DFT results

When Ga1 La1 Rh2 Si1 (I4mm, tetragonal) is calculated with hybrid DFT (HSE06), the calculated VBM–CBM gap is 0.00 eV.
When K3Np2VSe6 (C2/m) is calculated with hybrid DFT (HSE06), the calculated VBM–CBM gap is 1.58 eV.
We ran hybrid DFT (HSE06) on Pd1 Pt2 Si2 Sr1 (P-3m1, trigonal) and found that its calculated VBM–CBM gap is 0.00 eV.
When Rb4HI2Cl (P2/m) is calculated with r2SCAN+rVV10, the calculated VBM–CBM gap is 3.96 eV.
When SrLaBr5 (P21/m) is calculated with hybrid DFT (HSE06), the calculated VBM–CBM gap is 4.08 eV.
We ran hybrid DFT (HSE06) on Br8 In2 Sn3 (C2/m, monoclinic) and found that its calculated VBM–CBM gap is 2.17 eV.
We ran r2SCAN+U on Na1 O12 P3 V3 (Ima2, orthorhombic) and found that its calculated VBM–CBM gap is 0.08 eV.
We ran r2SCAN+rVV10 on C16H14N4O5 (P-1, triclinic) and found that its calculated VBM–CBM gap is 2.73 eV.
When K3Ho2ScO6 (C2/m) is calculated with DFT (r2SCAN) (remark: 4f levels left out), the calculated VBM–CBM gap is 4.38 eV.
We ran hybrid DFT (HSE06) on C10H10FeN12O2 (P21/c, monoclinic) and found that its calculated VBM–CBM gap is 2.63 eV.
We ran hybrid DFT (HSE06) on Cl2 Ga1 H1 (C2/c, monoclinic) and found that its calculated VBM–CBM gap is 6.19 eV.
When Al1 In1 O6 W1 (P-31c, trigonal) is calculated with DFT (r2SCAN), the calculated VBM–CBM gap is 3.06 eV.